[r2SCAN+rVV10] GaLuO3 (space group P63cm): volume per atom = 11.7 Å3/atom
[r2SCAN+rVV10] GaMg2SbN4 (space group Pc): shear modulus G = 74 GPa, elastic modulus = 191 GPa
[r2SCAN meta-GGA] Sc4GeTe3 (space group Cmmm): formation energy per atom = -1.27 eV atom⁻¹
[r2SCAN meta-GGA] WScN3 (space group R3c), H_i (remark: may include the filling of a band): H binding energy (one added atom) = -0.31 eV
[HSE06 with spin-orbit coupling where it matters, over all directions] Ta7InO19 (space group P-6c2): average electron effective mass = 1.75 m_e
[r2SCAN+rVV10] RhSrSb (space group P21/c): net magnetization = 0.00 μB per atom
[r2SCAN meta-GGA] Al2CuNa2 (space group R-3m): formation energy per atom = -0.01 eV atom⁻¹
[r2SCAN+rVV10] Pd4Zr3 (space group R-3): shear modulus G = 33 GPa, elastic modulus = 92 GPa
[r2SCAN meta-GGA] Y5PbTe4 (space group I4/m): bulk elastic modulus = 63 GPa
[r2SCANh] GaAu7Sr20O32 (space group I-42m): volume per atom = 14.9 Å3/atom
[r2SCAN meta-GGA] Mg2Cs2Te3 (space group C2/m): electronic contribution to the dielectric constant from r2SCAN = 4.35
[r2SCAN+rVV10] LiSc3O4 (space group Pm-3m), (310) surface: surface energy = 1.71 J m⁻²
[r2SCAN meta-GGA] InEu3O(1 0 0) surface (space group Pm-3m): surface energy = 0.70 J m⁻²
[r2SCAN meta-GGA] Ga4Sr(1 1 2) surface (space group I4/mmm): surface energy = 0.69 J m⁻²
[r2SCAN+rVV10] ScRbBr3 (space group P63/mmc): net magnetization = 0.00 μB per atom
[r2SCAN meta-GGA] Gd2Te5 (space group Cmcm): volume per atom = 30.6 Å3/atom
[r2SCAN+U] Ba3FeSbO7 (space group Cmcm), element: O, face: (1 0 0): formation energy of a surface O vacancy = 1.76 eV
[r2SCAN meta-GGA] Bi15ScNb16O64 (space group P1): net magnetization = 0.00 μB per atom
[the study of a defect (r2SCAN, against HSE06's band edges)] Sc2Se3 (space group Fddd), interstitial C: formation energy of the defect with the Fermi level at mid-gap, under growth conditions that favour it = 4.57 eV, interstitial E_f at EF = Eg/2 (elemental chemical potential) = 4.57 eV
[the study of doping limits (r2SCAN, against HSE06's band edges)] wurtz-stannite HgCu2SiSe4: n-type pinning energy below the CBM = 0.32 eV, p-type Fermi-level pinning energy above the valence-band maximum = 0.11 eV
[r2SCAN meta-GGA] Na2GeTeO6(0001) surface (space group P-31c): surface energy = 0.37 J m⁻²
[r2SCAN meta-GGA] Ru2ThSi2 (space group I4/mmm): shear modulus G = 97 GPa, elastic modulus = 245 GPa
[r2SCAN meta-GGA] MnFe4Ga (space group P3m1): density = 8.01 g/cc, decomposition energy ΔEd (compound minus competing phases) = 111 meV/atom, cohesive energy of the solid = 4.11 eV atom⁻¹, total DOS at the Fermi energy = 0.49 per eV per atom
[r2SCAN+rVV10] K2Pb2Te3 (space group Pnma), (410) surface: surface energy = 0.35 J m⁻²